Ge, substitutional mercury atom, at the measured lattice, charge 0, spin 1, about C3v symmetry, nucleus: Ge with 4 Ge at 2.45 Å, 6.19 Å from the atom with the most spin, mean of 6 alike by PBEsol on HSE06 geometries (remark: the ground state is unsure; probably depends on the cell's size; sensitive to the k-mesh; the isotropic part lacks core polarization) → isotropic ⁷³Ge hyperfine coupling a -1.81 MHz, axial ⁷³Ge hyperfine coupling b (A∥ = a + 2b) -0.85 MHz
quartz-type GeO<sub>2</sub>, fluorine at the oxygen position adjacent to fluorine at the oxygen position, charge -1, spin 1/2, about C1 symmetry, nucleus: Ge with 3 O at 1.81 to 1.82 Å and 1 Ge at 2.67 Å, 2.67 Å from the atom with the most spin by DD-PBE0 on HSE06 geometries (remark: this charge is never the stable one; the isotropic part lacks core polarization) → isotropic ⁷³Ge hyperfine coupling a -655 MHz, axial ⁷³Ge hyperfine coupling b (A∥ = a + 2b) -9.40 MHz
zinc-blende SiGe in F-43m, Zn on Si's site, an ordered alloy, charge -1, spin 1/2, about Cs symmetry, nucleus: Ge with 4 Si at 2.40 to 2.41 Å, 3.89 Å from the atom with the most spin, mean of 2 alike by PBEsol on HSE06 geometries (remark: probably depends on the cell's size; the isotropic part lacks core polarization) → isotropic ⁷³Ge hyperfine coupling a -3.35 MHz, axial ⁷³Ge hyperfine coupling b (A∥ = a + 2b) -1.57 MHz